Calculated properties

formula, symmetry, system, theory, remark, result
Cs2Nb2TeSSe4, "P1, no. 1", -, PBEsol, -, lowest q = 0 optical phonon frequency ν_opt (minus sign if imaginary) 31.75 cm-1
TaVWSi6, Fmm2, -, PBEsol, -, lowest q = 0 optical phonon frequency ν_opt (minus sign if imaginary) 120.5 cm-1; total EPC strength λ 0.213; electronic MFP λe (T = 300 K) 12.82 nm
NbO2F, "Cc, no. 9", -, r2SCAN+D3(BJ), -, lowest q = 0 optical phonon frequency ν_opt (minus sign if imaginary) 72.76 cm-1
Ir-Au compound Ir3Au, "R-3m, no. 166", under biaxial strain of -1% in the (0001) plane, r2SCAN, -, lowest q = 0 optical phonon frequency ν_opt (minus sign if imaginary) 55.75 cm-1
Ti-Ta-Cr compound TiTaCr4, "F-43m, no. 216", +2% biaxial (110) strain at constant perpendicular cell length, PBEsol, -, lowest q = 0 optical phonon frequency ν_opt (minus sign if imaginary) 163.6 cm-1
pyrochlore Cd2Nb2O7, -, -, PBEsol, -, lowest q = 0 optical phonon frequency ν_opt (minus sign if imaginary) -92.40 cm-1; one-third of the trace of the high-frequency dielectric tensor 6.621; polarization-averaged long-wavelength refractive index 2.573; signed birefringence (nε − nω) 0.000
Mn-Fe-Pd compound MnFe2Pd, "I4/mmm, no. 139", -, PBEsol, not the ground state, lowest q = 0 optical phonon frequency ν_opt (minus sign if imaginary) 155.9 cm-1
V-Co compound V5Co, "P4/mmm, no. 123", -, r2SCAN, -, lowest q = 0 optical phonon frequency ν_opt (minus sign if imaginary) 96.09 cm-1
Ag-Ni-Ga compound AgNi2Ga, "P4/mmm, no. 123", -, MACE-MPA-0 (machine-learned potential), -, lowest q = 0 optical phonon frequency ν_opt (minus sign if imaginary) 97.00 cm-1
Hf2N2Se, Immm, -, PET-OMat-S (machine-learned potential), -, lowest q = 0 optical phonon frequency ν_opt (minus sign if imaginary) 37.77 cm-1
damiaoite (PtIn2), -, uniaxial strain ∥ [110]: +2.25%, PBEsol, -, lowest q = 0 optical phonon frequency ν_opt (minus sign if imaginary) 131.8 cm-1
cadmium mercury telluride (Cd2Hg3Te5), "R3m, no. 160", -, MACE-MPA-0 (machine-learned potential), -, lowest q = 0 optical phonon frequency ν_opt (minus sign if imaginary) 17.45 cm-1